[GGA-PBE] Co2MnGe in Fm-3m: atomic volume = 11.7 Å^3/atom
[GGA-PBE] Nb4MoCN4 in R3m: atomic volume = 10.8 Å^3/atom
[PW91] Sn2Si7C in P1, #1 (remark: doubtful: it includes the strain energy of another functional's geometry): formation energy per atom = 0.26 eV atom⁻¹
[SevenNet-l3i5 (machine-learned potential)] Zr2TiVC4 in Pmmm: lowest zone-center optical phonon frequency (negative if imaginary) = -26.84 cm^-1
[GGA-PBE] indium gallium aluminum antimonide InGaAl2Sb4 in P-4m2, #115: Voigt–Reuss–Hill shear modulus = 26.10 GPa, polycrystalline Young's modulus (Hill) = 65.62 GPa, elastic stiffness coefficient c11 = 84.80 GPa, elastic stiffness coefficient c12 = 17.80 GPa, elastic stiffness coefficient c13 = 32.72 GPa
[HSE06@PBE] magnesium zinc tin oxide MgZnSn2O6 in R3, #146: computed min. direct gap = 3.363 eV
[PET-OMat-S (machine-learned potential)] ordered W0.5Mo0.5N in Pnnm, #58, (001)-plane biaxial strain: -0.8%: strain energy Es = 2.833 meV/atom, mean in-plane stress (negative in compression) = -5.591 GPa
[GGA-PBEsol] lanthanum scandium bismuth oxide LaSc2BiO6 in R3, #146: atomic volume = 13.3 Å^3/atom